Simulation summary

crystal; space group; case; theory; remark; result
monoclinic VReSe4; No. 8; external pressure of 6 GPa; HSE06+D3(BJ); -; electronic density of states near the Fermi level (within about 0.2 eV) 0.229 states/eV per atom
TaWC2; Imm2; on the lattice of TaWN2; HISS; -; electronic density of states near the Fermi level (within about 0.2 eV) 0.508 states/eV per atom
tetragonal V4CrMn; No. 123; -; MN12-SX; -; electronic density of states near the Fermi level (within about 0.2 eV) 0.506 states/eV per atom
Pt2ZnAl2; P-3m1; at 8 GPa; DFT-PBEsol; -; "electronic density of states near the Fermi level (within about 0.2 eV) 0.299 states/eV per atom; Hill shear modulus 64.09 GPa; Young's modulus (Voigt–Reuss–Hill average) 173.5 GPa; elastic stiffness constant C11 273.5 GPa; elastic stiffness constant C12 157.5 GPa; elastic stiffness constant C13 151.6 GPa"
O; I4/mmm; at 2 GPa; optB88-vdW; -; "electronic density of states near the Fermi level (within about 0.2 eV) 0.405 states/eV per atom; mean Fermi velocity ⟨v_F⟩ 5.366 10⁵ m/s"
orthorhombic V3Mn3Ge2; No. 25; -; SG4; -; electronic density of states near the Fermi level (within about 0.2 eV) 0.793 states/eV per atom
tetragonal TaNbCo2Si4; No. 115; -; DFT-r2SCAN; -; electronic density of states near the Fermi level (within about 0.2 eV) 0.732 states/eV per atom
monoclinic K4IrS4; No. 12; -; PBEsol+SOC; not the ground state; "electronic density of states near the Fermi level (within about 0.2 eV) 0.540 states/eV per atom; largest on-site spin moment 1.174 μB; largest single-atom μ_orb (magnitude) 0.315 μB"
2Ha-TaSe2; -; -; r²SCAN+D3(BJ); -; electronic density of states near the Fermi level (within about 0.2 eV) 0.782 states/eV per atom
orthorhombic Ca3LaTe4; No. 65; -; r²SCAN-L; -; electronic density of states near the Fermi level (within about 0.2 eV) 0.342 states/eV per atom
tetragonal ZrVFe2Ir2Ga2; No. 115; -; DFT-PBEsol; -; "electronic density of states near the Fermi level (within about 0.2 eV) 0.417 states/eV per atom; spin polarisation of the electronic states near the Fermi level 39.60 %; largest on-site spin moment 0.511 μB"
tetragonal ScPt5Sn2; No. 139; -; SCAN+rVV10; -; electronic density of states near the Fermi level (within about 0.2 eV) 0.410 states/eV per atom